{"compound": "Cu2GaO4", "space_group": "No. 166", "method": "r2SCAN", "maximum local moment m_max [Bohr magnetons]": 0.70, "magnetisation μ_0M [T]": 0.00, "absolute value of the spin polarization at E_F [%]": 0.00, "energy by which FM order is favored over the best competing order [meV per magnetic atom]": -14}
{"compound": "CoBeB", "space_group": "No. 189", "method": "r2SCAN", "remark": "the magnetic order is undecided", "maximum local moment m_max [Bohr magnetons]": 0.22, "magnetisation μ_0M [T]": 0.09, "absolute value of the spin polarization at E_F [%]": 22, "energy by which FM order is favored over the best competing order [meV per magnetic atom]": 3}